As2Se3 (C2/m, no. 12), Ta_{i} defect / r2SCAN+rVV10 / Bader charge on Ta for defect charge state q = +4: 1.74 e